Simulation summary

- Co2SrSb2(101) surface [I4/mmm, No. 139], 8.0 Å thick film: PBEsol+DMFT computed band gap 0.00 eV
- AlPt5(100) surface [C2/m, No. 12], 17.2 Å thick film: PET-OMAD-S (machine-learned potential) surface energy σ 1.73 J m-2
- Nb2TaHfC4 [R3m, No. 160]: r²SCAN+SOC density of states within about 0.2 eV of the Fermi energy 0.288 states/eV per atom
- SrGe2P2 [R-3m]: BEEF-vdW ΔH_f -0.43 eV per atom
- B-V2O5 [C2/c, No. 15], Pb replacing vanadium, substitution level 1/8: DFT-r2SCAN lattice parameter along the a axis 12.21 Å, cell parameter along the b axis 4.697 Å, lattice parameter c 5.440 Å, mean dopant–neighbour distance over the 3 closest atoms 2.099 Å, change in average atomic volume 6.459 %
- Ga2AlPdNi4 [P4/mmm, No. 123]: PET-OMat-S (machine-learned potential) mixing energy relative to Ni4PdAl3 and Ni4PdGa3 in the P4/mmm structure -5.205 meV per atom
- FeGaCu2S4 [C2, No. 5]: DFT-PBEsol (remark: doubtful: it relaxed to a cell whose proportions differ from the given one's by over 8%) mean atomic volume 18.1 Å³/atom
- Pd4HfSc3 [R-3m, No. 166], Nb replacing Hf, substitution level 1/4: OFR2 (remark: doubtful: it includes the strain energy of another functional's geometry) substitution energy E_sub 1.51 eV
- TiZr3O8 [Cmmm, No. 65], Hf replacing Zr (site 1 of 2), substitution level 1/6: DFT-r2SCAN computed maximum bandgap in the neighbourhood of the Fermi energy 3.013 eV, computed gap between the highest occupied and lowest unoccupied levels 3.013 eV
- YBaSe2H [P4/mmm, No. 123]: SG4 mean atomic volume 25.5 Å³/atom
- Ti6Pb2O [P-3m1], Bi substituting for Pb, 1 in 6: DFT-HSE06 density of states within about 0.4 eV of the Fermi energy 0.623 states/eV per atom
- InIr2Mg [Fm-3m, No. 225]: r²SCAN+SOC density of states within about 0.2 eV of the Fermi energy 0.306 states/eV per atom, average v_F 8.111 10⁵ m/s